r2SCAN ΔSCF on r2SCAN+rVV10 geometries gives a Ge atom (in GeH3; bonded to 3 H, and to N of the surface) of reacted GeH4 (split into GeH3 (on N) and H (on Ga)) on clean GaN(10-10) surface (coverage 1.01 per nm²) (remark: not checked against measurements; a 3p hole stands in for the 3d one; other products may be lower) a shift in Ge 3d5/2 core ionisation energy relative to germanium attached to 4 H in GeH4 gas of -0.82 eV, a Ge 3d5/2 binding-energy shift excluding final-state relaxation, relative to Ge coordinated to 4 H in gaseous GeH4 of 1.28 eV and a final-state contribution to the Ge 3d5/2 core-level shift relative to Ge bonded to 4 H in gas-phase GeH4 of -2.10 eV.

all-electron r2SCAN ΔSCF on r2SCAN+rVV10 geometries gives a Ge atom (bonded to 4 F) of gaseous germanium tetrafluoride (GeF4) (isolated molecule) a shift in Ge 3d5/2 core ionisation energy relative to germanium attached to 4 H in GeH4 gas of 4.27 eV.